{"compound": "monoclinic C3Lu2Mo2", "space_group": "C2/m", "method": "DFT-r2SCAN", "formation energy [eV per atom]": -0.4}
{"compound": "double perovskite Ca2FeO6W", "method": "r²SCAN+U", "formation energy [eV per atom]": -2.7}
{"compound": "rhombohedral Be5Ni5P", "space_group": "R3m", "method": "DFT-r2SCAN", "formation energy [eV per atom]": -0.3}
{"compound": "tetragonal BiIO2Pb", "space_group": "I4mm", "method": "r²SCAN+rVV10", "formation energy [eV per atom]": -1.3}
{"compound": "SrGe(BO3)2", "space_group": "P21/c", "method": "PBE0", "formation energy [eV per atom]": -2.4}
{"compound": "Sr4Fe4O11", "space_group": "Cmmm", "method": "DFT-r2SCAN", "formation energy [eV per atom]": -2.3}
{"compound": "tetragonal BiO6RbV2", "space_group": "P4/mmm", "method": "r²SCAN+U", "formation energy [eV per atom]": -2.2}
{"compound": "cubic Ga12PtY4", "space_group": "Im-3m", "method": "DFT-PBE", "formation energy [eV per atom]": -0.6}
{"compound": "trigonal ClRhS", "space_group": "P3m1", "method": "r²SCAN+rVV10", "formation energy [eV per atom]": -0.8}
{"compound": "orthorhombic FNNb", "space_group": "Pmmn", "method": "r²SCAN+rVV10", "formation energy [eV per atom]": -2.0}
{"compound": "tetragonal Al5IrOs2Re2", "space_group": "P4mm", "method": "DFT-r2SCAN", "formation energy [eV per atom]": -0.6}
{"compound": "triclinic CoMn2NaO6", "space_group": "P1", "method": "r²SCAN+U", "formation energy [eV per atom]": -1.8}
{"compound": "K5UP4", "space_group": "Cmc21", "method": "DFT-PBE", "formation energy [eV per atom]": -0.3}
{"compound": "Lu2IrIn8", "space_group": "P4/mmm", "system": "no spin", "method": "DFT-r2SCAN", "formation energy [eV per atom]": -0.4}
{"compound": "orthorhombic CsHg2I6K", "space_group": "C2221", "method": "DFT-PBE", "formation energy [eV per atom]": -0.8}
{"compound": "rhombohedral CsF4H4I", "space_group": "R3", "method": "DFT-PBE", "formation energy [eV per atom]": -1.6}
{"compound": "tetragonal CoHf3", "space_group": "I-42m", "method": "DFT-r2SCAN", "formation energy [eV per atom]": -0.1}
{"compound": "monoclinic K2NaO4Ru", "space_group": "P2/c", "method": "DFT-r2SCAN", "formation energy [eV per atom]": -1.5}
{"compound": "U2RuN2", "space_group": "I4/mmm", "method": "DFT-r2SCAN", "formation energy [eV per atom]": -1.2}
{"compound": "orthorhombic Ba4ClI4N", "space_group": "I222", "method": "r²SCAN+rVV10", "formation energy [eV per atom]": -2.0}
{"compound": "MgBeC", "space_group": "P4/nmm", "method": "r²SCAN+rVV10", "formation energy [eV per atom]": 0.0}
{"compound": "monoclinic Br6K2MnNa", "space_group": "P21/c", "method": "r²SCAN+U", "formation energy [eV per atom]": -1.5}
{"compound": "YMnNi2Al2", "space_group": "P6/mmm", "method": "DFT-PBE", "formation energy [eV per atom]": -0.5}
{"compound": "trigonal InP2S6Tl", "space_group": "P-31c", "method": "r²SCAN+rVV10", "formation energy [eV per atom]": -0.4}
{"compound": "monoclinic CI2La3", "space_group": "C2/m", "method": "r²SCAN+rVV10", "formation energy [eV per atom]": -1.0}
{"compound": "trigonal HfMo2O8", "space_group": "P-3m1", "method": "r²SCAN+rVV10", "formation energy [eV per atom]": -2.6}
{"compound": "CsAu3O2", "space_group": "Cmcm", "method": "r²SCAN+rVV10", "formation energy [eV per atom]": -0.4}
{"compound": "L11 NiCu", "space_group": "R-3m", "method": "DFT-r2SCAN", "formation energy [eV per atom]": 0.0}
{"compound": "tetragonal F6Rb2Zr", "space_group": "I4/m", "method": "PBE0", "formation energy [eV per atom]": -3.5}
{"compound": "orthorhombic Cd2CsLi3Se4", "space_group": "Imm2", "method": "DFT-r2SCAN", "formation energy [eV per atom]": -1.2}
{"compound": "tetragonal H6PtSr2", "space_group": "I4/mmm", "method": "DFT-r2SCAN", "formation energy [eV per atom]": -0.6}
{"compound": "tetragonal Ga2Ge2Se", "space_group": "I41/amd", "method": "DFT-r2SCAN", "formation energy [eV per atom]": -0.3}